Simulation summary

Task: estimate the hybrid DFT (HSE06) result for a Be-on-Ga substitution complexed with a Li-on-Ga substitution in beta-Ga<sub>2</sub>O<sub>3</sub> (C2/m) (charge -2, spin 1/2, on the Ga site with 4 O at a mean 1.84 Å and the Ga site with 6 O at a mean 2.00 Å, about C1 symmetry, nucleus: Li with 6 O at 1.97 to 2.29 Å, part of the defect, 2.26 Å from the atom with the most spin).
Answer: smallest-magnitude principal value of the ⁷Li hyperfine tensor 2.74 MHz, ⁷Li principal hyperfine coupling constant of intermediate magnitude -2.98 MHz and ⁷Li A-tensor eigenvalue with the largest absolute value -3.31 MHz

Q: What does hybrid DFT (HSE06) give for a substitutional Li impurity in diamond (C) (charge -1, spin 1, about Cs symmetry, nucleus: Li with 6 C at 1.68 to 2.45 Å, part of the defect, 1.81 Å from the atom with the most spin)?
A: The smallest-magnitude principal value of the ⁷Li hyperfine tensor is 0.99 MHz, the ⁷Li principal hyperfine coupling constant of intermediate magnitude is 1.40 MHz and the ⁷Li A-tensor eigenvalue with the largest absolute value is -8.35 MHz.